{"compound": "Ba3Zr2PbO9", "space_group": "P-3m1", "method": "r²SCAN", "energy of formation [eV per atom]": -3.04}
{"compound": "triclinic Sr4ZrPb3O12", "space_group": "P-1, triclinic", "system": "+1.6% biaxial strain in the (010) plane", "method": "PBEsol", "lowest optical phonon at the zone centre (negative if imaginary) [cm⁻¹]": 63.07, "mean electronic relative permittivity": 5.830, "long-wavelength refractive index (mean over directions)": 2.414}
{"compound": "tetragonal SrMgAgSn2", "space_group": "I-4m2, tetragonal", "system": "+1.5% uniaxial strain along [001]", "method": "SevenNet-l3i5 (machine-learned potential)", "volume [Å³ per atom]": 27.3}
{"compound": "V2NP", "space_group": "P63/mmc", "method": "HSE06", "volume [Å³ per atom]": 10.7}
{"compound": "orthorhombic Hg3S2Te", "space_group": "Imm2, orthorhombic", "method": "r²SCAN", "energy of formation [eV per atom]": -0.20}
{"compound": "trigonal TaWMo2N4", "space_group": "P-3m1, trigonal", "system": "at 3 GPa", "method": "r2SCAN+SOC", "density of states within about 0.2 eV of the Fermi level [states/eV per atom]": 0.321}
{"compound": "Ge3Si", "space_group": "Pmma", "system": "+3% biaxial strain in the (010) plane", "method": "Tersoff (force field)", "lowest optical phonon at the zone centre (negative if imaginary) [cm⁻¹]": 99.10}
{"compound": "LaNiSb", "space_group": "F-43m", "method": "PET-OMAD-S (machine-learned potential)", "bulk modulus [GPa]": 83}
{"compound": "tetragonal MgZr2Ti", "space_group": "P4/mmm, tetragonal", "method": "PBEsol", "bulk modulus [GPa]": 78}
{"compound": "SnTi3C2Ge2", "space_group": "Pmm2", "method": "SOGGA", "calculated band gap [eV]": 0.00}
{"compound": "chalcopyrite magnesium silicon arsenide", "space_group": "I-42d, tetragonal", "system": "-1.5% biaxial strain in the (001) plane", "method": "B3PW91", "volume [Å³ per atom]": 23.3}
{"compound": "rhombohedral LiSnNO", "space_group": "R3m, rhombohedral", "method": "PBEsol", "elastic Debye temperature [K]": 407.6}
{"compound": "monoclinic ScGaAl2N4", "space_group": "Pm, monoclinic", "method": "PET-MAD-S 1.6 (machine-learned potential)", "lowest optical phonon at the zone centre (negative if imaginary) [cm⁻¹]": 169.0}
{"compound": "tetragonal ZrAlC2", "space_group": "P4/mmm, tetragonal", "method": "LDA", "bulk modulus [GPa]": 208}
{"compound": "rhombohedral MgCdZn2Te4", "space_group": "R3m, rhombohedral", "method": "N12", "hole mass (harmonic mean over directions) [m_e]": 0.255}
{"compound": "rhombohedral Si3Te4", "space_group": "R-3m, rhombohedral", "method": "vdW-DF3-opt1", "volume [Å³ per atom]": 25.5}